Computed values

Crystal  Symmetry  System  Method  Remark  Result  experimental value
YSi$_2$  P6/mmm  +2.4% strain applied along the [1-100] axis  HSE06 hybrid DFT  -  lowest q = 0 optical phonon frequency ν$_{opt}$ (minus sign if imaginary) 104.9 cm-1  -
Ga$_2$SbTe$_4$  I4/m  -  r2SCAN meta-GGA  -  lowest q = 0 optical phonon frequency ν$_{opt}$ (minus sign if imaginary) -98.46 cm-1  -
Sr$_2$CAs$_2$ClBr  Cm  ε = -1.5% along [010], all other strain components zero  SevenNet-0+D3(BJ) (machine-learned potential)  doubtful: it relaxed to a cell whose proportions differ from the given one's by over 8%  lowest q = 0 optical phonon frequency ν$_{opt}$ (minus sign if imaginary) 51.24 cm-1  -
Mo$_2$Ru  I4/mmm  -  GGA-PBEsol  -  lowest q = 0 optical phonon frequency ν$_{opt}$ (minus sign if imaginary) 107.5 cm-1  -
CaPbF6  Fm-3m  at 4 GPa  r2SCAN meta-GGA  -  lowest q = 0 optical phonon frequency ν$_{opt}$ (minus sign if imaginary) -81.58 cm-1; orientationally averaged electronic relative permittivity ε$_r$,∞ 1.996; direction-averaged n(0) 1.413; double refraction (n$_e$ − n$_o$) 0.000  -
Li$_2$LaGaO$_4$  I-42m  -  r2SCAN meta-GGA  -  lowest q = 0 optical phonon frequency ν$_{opt}$ (minus sign if imaginary) 163.8 cm-1; orientationally averaged electronic relative permittivity ε$_r$,∞ 3.760; direction-averaged n(0) 1.939; double refraction (n$_e$ − n$_o$) 0.014  -
Y$_4$LiZn  P4/mmm  -  GGA-PBEsol  -  lowest q = 0 optical phonon frequency ν$_{opt}$ (minus sign if imaginary) 70.74 cm-1  -
BeNbOsGa  F-43m  -  HSE06 hybrid DFT  -  lowest q = 0 optical phonon frequency ν$_{opt}$ (minus sign if imaginary) 171.9 cm-1  -
CuRh2ScB  P4/mmm  -  HSE06 hybrid DFT  -  lowest q = 0 optical phonon frequency ν$_{opt}$ (minus sign if imaginary) 67.89 cm-1  -
BaNi2Sn2O7  I4/mmm  -  SevenNet-0 (machine-learned potential)  not the ground state  lowest q = 0 optical phonon frequency ν$_{opt}$ (minus sign if imaginary) 87.28 cm-1  -
K2TlAsCl6  R3  -  GGA-PBEsol  -  lowest q = 0 optical phonon frequency ν$_{opt}$ (minus sign if imaginary) 49.21 cm-1; orientationally averaged electronic relative permittivity ε$_r$,∞ 3.959; direction-averaged n(0) 1.990  -
AuBiOTe  P4/nmm  on the lattice of AgBiOTe  GGA-PBEsol  -  lowest q = 0 optical phonon frequency ν$_{opt}$ (minus sign if imaginary) -32.71 cm-1  -
CuPt-ordered Ga$_{0.5}$Al$_{0.5}$As  -  -  GGA-PBEsol  -  lowest q = 0 optical phonon frequency ν$_{opt}$ (minus sign if imaginary) 63.08 cm-1; κ$_l$,avg (300 K) 34.96 W m⁻¹ K⁻¹; phonon thermal conductivity κ$_{ph}$ in the plane normal to c at room temperature 36.38 W m⁻¹ K⁻¹; c-axis lattice thermal conductivity at room temperature 32.10 W m⁻¹ K⁻¹; average lattice thermal conductivity of the isotopically pure crystal at room temperature 35.41 W m⁻¹ K⁻¹  Ga0.5Al0.5As (alloy, F-43m): thermal conductivity = 11 W/(m K) (alloy)
CaAlF6  Fm-3m  +0.75% uniaxial strain along [111]  HSE06 hybrid DFT  -  lowest q = 0 optical phonon frequency ν$_{opt}$ (minus sign if imaginary) 17.32 cm-1  -
LaPd$_2$Ga  P6$_3$/mmc  -  MACE-MPA-0 (machine-learned potential)  -  lowest q = 0 optical phonon frequency ν$_{opt}$ (minus sign if imaginary) 49.27 cm-1  -
ordered In$_{0.75}$Ga$_{0.25}$Sb$_{0.25}$P$_{0.25}$As$_{0.5}$  Cm  -  GGA-PBEsol  -  lowest q = 0 optical phonon frequency ν$_{opt}$ (minus sign if imaginary) 34.06 cm-1  -
NaTlS$_5$  Cm  -  GGA-PBEsol  -  lowest q = 0 optical phonon frequency ν$_{opt}$ (minus sign if imaginary) 44.39 cm-1; orientationally averaged electronic relative permittivity ε$_r$,∞ 6.698; direction-averaged n(0) 2.588  -
Na$_3$AgTe  P6$_3$/m  -  SevenNet-l3i5 (machine-learned potential)  -  lowest q = 0 optical phonon frequency ν$_{opt}$ (minus sign if imaginary) -33.33 cm-1  -
PbAgBi  P6$_3$mc  keeping the CdAgBi lattice  GGA-PBEsol  -  lowest q = 0 optical phonon frequency ν$_{opt}$ (minus sign if imaginary) 48.87 cm-1  -
Mg$_2$CdI$_6$  C2/m  -  HSE06+D3  -  lowest q = 0 optical phonon frequency ν$_{opt}$ (minus sign if imaginary) 34.10 cm-1  -
LiPdAu$_6$  I4/mmm  -  r2SCAN meta-GGA  -  lowest q = 0 optical phonon frequency ν$_{opt}$ (minus sign if imaginary) 51.52 cm-1  -
ordered Sc$_{0.5}$In$_{0.5}$WN$_3$  Pm  (100) biaxial strain, ε = -1%  r2SCAN meta-GGA  -  lowest q = 0 optical phonon frequency ν$_{opt}$ (minus sign if imaginary) 57.85 cm-1  -
ZrPtSSe3  P3m1  -  rVV10  -  lowest q = 0 optical phonon frequency ν$_{opt}$ (minus sign if imaginary) 27.57 cm-1  -
BaGaBO$_3$F$_2$  P6$_3$/m  -  GGA-PBEsol  -  lowest q = 0 optical phonon frequency ν$_{opt}$ (minus sign if imaginary) 72.75 cm-1; κ$_l$,avg (300 K) 1.764 W m⁻¹ K⁻¹; phonon thermal conductivity κ$_{ph}$ in the plane normal to c at room temperature 1.742 W m⁻¹ K⁻¹; c-axis lattice thermal conductivity at room temperature 1.807 W m⁻¹ K⁻¹; average lattice thermal conductivity of the isotopically pure crystal at room temperature 1.781 W m⁻¹ K⁻¹  -
SrAc$_2$S$_2$H$_4$  I4/mmm  -  r2SCAN meta-GGA  -  lowest q = 0 optical phonon frequency ν$_{opt}$ (minus sign if imaginary) 58.50 cm-1  -
ZnTiGa$_2$  P4/mmm  keeping the MgTiGa$_2$ lattice  HSE06 hybrid DFT  -  lowest q = 0 optical phonon frequency ν$_{opt}$ (minus sign if imaginary) 129.3 cm-1  -
SrZnO$_2$  Pnma  -  r2SCAN meta-GGA  -  lowest q = 0 optical phonon frequency ν$_{opt}$ (minus sign if imaginary) 42.15 cm-1  -
NaCu$_2$VSe$_4$  P-42m  keeping the AgCu$_2$VSe$_4$ lattice  r2SCAN meta-GGA  -  lowest q = 0 optical phonon frequency ν$_{opt}$ (minus sign if imaginary) 33.32 cm-1  -
CaCoPH  R-3m  -  SevenNet-l3i5 (machine-learned potential)  -  lowest q = 0 optical phonon frequency ν$_{opt}$ (minus sign if imaginary) 83.66 cm-1  -
MgZrN$_2$  R-3m  (0001) biaxial strain, ε = -1%  GGA-PBEsol  -  lowest q = 0 optical phonon frequency ν$_{opt}$ (minus sign if imaginary) 173.1 cm-1; κ$_l$,avg (300 K) 20.39 W m⁻¹ K⁻¹; phonon thermal conductivity κ$_{ph}$ in the plane normal to c at room temperature 23.82 W m⁻¹ K⁻¹; c-axis lattice thermal conductivity at room temperature 13.54 W m⁻¹ K⁻¹; average lattice thermal conductivity of the isotopically pure crystal at room temperature 21.36 W m⁻¹ K⁻¹  -
BaCuAlSi2  I-4m2  -  SG4  -  lowest q = 0 optical phonon frequency ν$_{opt}$ (minus sign if imaginary) 51.54 cm-1  -
HfZrRu2Bi2  P-4m2  on the lattice of HfZrRu2Sb2  HSE06 hybrid DFT  -  lowest q = 0 optical phonon frequency ν$_{opt}$ (minus sign if imaginary) 76.50 cm-1  -